Computed values

Task: estimate the HSE result for a tellurium substitutional on bromine (Te_Br) (5-fold site) in monoclinic CsBeBr3 (C2/m) (substitution level 1/24).
Answer: unit-cell parameter a 12.23 Å, unit-cell edge length b 9.593 Å, c lattice constant 6.157 Å, d_avg (doped site to nearest atom) 2.395 Å and ΔV/V (per-atom volumes) 1.559 %

Q: What does r²SCAN give for a silicon substitutional on germanium (Si_Ge) in cubic Mn2CoGe (F-43m) (substitution level 1/8) (remark: doubtful: the run may have ended in a false, metastable or unconverged electronic or spin state)?
A: The unit-cell parameter a is 5.935 Å, the ⟨d⟩ from the doped site to its 8 NNs is 2.534 Å and the ΔV/V (per-atom volumes) is -0.717 %.

Task: estimate the r²SCAN result for a copper substitutional on scandium (Cu_Sc) in hexagonal ScTe (P63/mmc) (substitution level 1/16).
Answer: unit-cell parameter a 4.132 Å, c lattice constant 13.76 Å, ⟨d⟩ from the doped site to its 6 NNs 2.886 Å and ΔV/V (per-atom volumes) 0.120 %

Task: estimate the r²SCAN result for orthorhombic Ca3Ga2Ge2 (Immm).
Answer: unit-cell parameter a 4.077 Å, unit-cell edge length b 4.514 Å and c lattice constant 18.23 Å

Q: What does r²SCAN give for a tellurium substitutional on selenium (Te_Se) in a sheet of CoSe (substitution level 1/18)?
A: The unit-cell parameter a is 3.717 Å, the height difference Δz between the highest and lowest atoms is 3.287 Å, the ⟨d⟩ from the doped site to its 4 NNs is 2.457 Å and the change in the in-plane area per atom is 0.563 %.

Q: What does GGA-PBEsol give for a tungsten substitutional on plutonium (W_Pu) in cubic PuBi (Fm-3m) (substitution level 1/16)?
A: The unit-cell parameter a is 6.263 Å, the ⟨d⟩ from the doped site to its 6 NNs is 2.935 Å and the ΔV/V (per-atom volumes) is -1.905 %.

Task: estimate the r²SCAN result for Ga4Al2P3As3 (P-4m2).
Answer: unit-cell parameter a 3.936 Å and c lattice constant 16.69 Å

Q: What does r²SCAN give for a zinc substitutional on aluminum (Zn_Al) (site 1 of 2) in tetragonal GaAl4N2P3 (I-4m2) (substitution level 1/20)?
A: The unit-cell parameter a is 3.560 Å, the c lattice constant is 24.90 Å, the ⟨d⟩ from the doped site to its 2 NNs is 2.194 Å and the ΔV/V (per-atom volumes) is 0.165 %.

Q: What does GGA-PBEsol give for VCo5 (Cmmm) (remark: doubtful)?
A: The unit-cell parameter a is 3.469 Å, the unit-cell edge length b is 10.49 Å, the c lattice constant is 3.468 Å, the ρ is 9.098 g/cm^3, the average nearest-neighbour interatomic distance is 2.433 Å and the minimum interatomic distance is 2.419 Å.

Task: estimate the r²SCAN result for tetragonal TiMo2 (I4/mmm).
Answer: unit-cell parameter a 3.136 Å, c lattice constant 9.578 Å, ρ 8.452 g/cm^3, average nearest-neighbour interatomic distance 2.695 Å and minimum interatomic distance 2.657 Å

Q: What does r²SCAN give for a cadmium substitutional on gallium (Cd_Ga) (site 2 of 5) in tetragonal Y2PdGa7 (P-4m2) (substitution level 1/28)?
A: The unit-cell parameter a is 4.178 Å, the c lattice constant is 10.71 Å, the ⟨d⟩ from the doped site to its 4 NNs is 2.646 Å and the ΔV/V (per-atom volumes) is 0.522 %.

Task: estimate the r²SCAN result for trigonal TlMnAsI6 (P312).
Answer: unit-cell parameter a 7.446 Å and c lattice constant 7.633 Å

Q: What does r²SCAN give for orthorhombic CdZnSeTe (Pmn21)?
A: The unit-cell parameter a is 4.289 Å, the unit-cell edge length b is 8.769 Å and the c lattice constant is 6.041 Å.

Q: What does r²SCAN give for tetragonal MoPt9In2 (P4/mmm)?
A: The unit-cell parameter a is 3.982 Å and the c lattice constant is 12.01 Å.

Task: estimate the r²SCAN result for a carbon substitutional on arsenic (C_As) (site 2 of 2) in monoclinic In4P2AsSb (Cm) (substitution level 1/6).
Answer: unit-cell parameter a 7.395 Å, unit-cell edge length b 4.272 Å, c lattice constant 28.43 Å, ⟨d⟩ from the doped site to its 4 NNs 2.230 Å and ΔV/V (per-atom volumes) -2.522 %

Task: estimate the r²SCAN result for tetragonal Hf2Ni9Al (P4/mmm).
Answer: unit-cell parameter a 3.659 Å and c lattice constant 10.78 Å

Task: estimate the r²SCAN result for a lead substitutional on gallium (Pb_Ga) (10-fold site) in monoclinic ScPdGa4 (P21/m) (substitution level 1/16).
Answer: unit-cell parameter a 4.260 Å, unit-cell edge length b 6.648 Å, c lattice constant 7.609 Å, ⟨d⟩ from the doped site to its 10 NNs 3.101 Å and ΔV/V (per-atom volumes) 2.998 %

Task: estimate the r²SCAN result for a tantalum substitutional on zirconium (Ta_Zr) (next to 3 S and 3 Se) in a sheet of Zr2TiS3Se3 (substitution level 1/6).
Answer: unit-cell parameter a 3.645 Å, unit-cell edge length b 18.91 Å, height difference Δz between the highest and lowest atoms 3.254 Å, ⟨d⟩ from the doped site to its 6 NNs 2.540 Å and change in the in-plane area per atom -1.638 %

Q: What does r²SCAN give for Zr3S (Cmcm)?
A: The unit-cell parameter a is 3.635 Å, the unit-cell edge length b is 10.17 Å, the c lattice constant is 8.471 Å, the ρ is 6.487 g/cm^3, the average nearest-neighbour interatomic distance is 2.710 Å and the minimum interatomic distance is 2.670 Å.

Task: estimate the r²SCAN result for orthorhombic IrAg2Zn8 (Immm).
Answer: unit-cell parameter a 4.196 Å, unit-cell edge length b 6.787 Å, c lattice constant 11.50 Å, ρ 9.443 g/cm^3, average nearest-neighbour interatomic distance 2.584 Å and minimum interatomic distance 2.555 Å

Task: estimate the rVV10 result for Fe substituting for Mo in Nb2MoReSe8 (Pmm2) (1 in 4).
Answer: unit-cell parameter a 3.448 Å, unit-cell edge length b 12.61 Å, c lattice constant 5.972 Å, ⟨d⟩ from the doped site to its 6 NNs 2.484 Å and ΔV/V (per-atom volumes) -0.079 %

Task: estimate the r²SCAN result for cubic ScRhZn4 (F-43m).
Answer: unit-cell parameter a 7.007 Å

Q: What does r²SCAN give for cubic ZrNbCo4 (F-43m)?
A: The unit-cell parameter a is 6.859 Å.

Q: What does r²SCAN give for a strontium substitutional on lanthanum (Sr_La) (next to 6 La and 6 Sc) in rhombohedral La2Sc (R32) (substitution level 1/16)?
A: The unit-cell parameter a is 6.361 Å, the c lattice constant is 17.09 Å, the ⟨d⟩ from the doped site to its 12 NNs is 3.725 Å and the ΔV/V (per-atom volumes) is 1.394 %.

Task: estimate the r²SCAN result for hexagonal Hf2Mn3Ga (P63/mmc).
Answer: unit-cell parameter a 4.925 Å, c lattice constant 8.182 Å, ρ 11.43 g/cm^3, average nearest-neighbour interatomic distance 2.532 Å and minimum interatomic distance 2.297 Å

Task: estimate the r²SCAN result for a titanium substitutional on tantalum (Ti_Ta) in rhombohedral Ta2Nb2CrC5 (R-3m) (substitution level 1/8).
Answer: unit-cell parameter a 3.145 Å, c lattice constant 37.67 Å, ⟨d⟩ from the doped site to its 6 NNs 2.197 Å and ΔV/V (per-atom volumes) -0.430 %

Q: What does GGA-PBEsol give for a rhodium substitutional on titanium (Rh_Ti) in D019 Ti3Al (substitution level 1/18)?
A: The unit-cell parameter a is 5.660 Å, the c lattice constant is 4.585 Å, the ⟨d⟩ from the doped site to its 12 NNs is 2.804 Å and the ΔV/V (per-atom volumes) is -1.188 %.

Q: What does r²SCAN give for a molybdenum substitutional on tantalum (Mo_Ta) (site 2 of 3) in monoclinic Ta2NbW3 (C2/m) (substitution level 1/12)?
A: The unit-cell parameter a is 4.551 Å, the unit-cell edge length b is 13.68 Å, the c lattice constant is 6.447 Å, the ⟨d⟩ from the doped site to its 8 NNs is 2.763 Å and the ΔV/V (per-atom volumes) is -0.386 %.

Task: estimate the r²SCAN result for monoclinic In2AlP2Sb (Cm).
Answer: unit-cell parameter a 7.344 Å, unit-cell edge length b 12.58 Å and c lattice constant 4.241 Å

Task: estimate the rVV10 result for monoclinic BiSb3Se4Te2 (Cm).
Answer: unit-cell parameter a 7.369 Å, unit-cell edge length b 4.251 Å and c lattice constant 19.62 Å

Task: estimate the r²SCAN result for P substituting for Se (site 2 of 3) in BaSe3 (P21212) (1 in 24).
Answer: unit-cell parameter a 8.754 Å, unit-cell edge length b 10.70 Å, c lattice constant 5.307 Å, d_avg (doped site to nearest atom) 2.266 Å and ΔV/V (per-atom volumes) 0.418 %

Task: estimate the GGA-PBEsol result for a lead substitutional on silver (Pb_Ag) in orthorhombic PtAg (Pmmn) (substitution level 1/16).
Answer: unit-cell parameter a 2.799 Å, unit-cell edge length b 4.727 Å, c lattice constant 4.832 Å, ⟨d⟩ from the doped site to its 14 NNs 2.990 Å and ΔV/V (per-atom volumes) 1.293 %